Computed values

formula; symmetry; system; functional; cleavage energy [J/m2]
Na2TcI6; R-3; free-standing 2D crystal, 1-layer-thick film; vdW-DF3-opt1; 0.3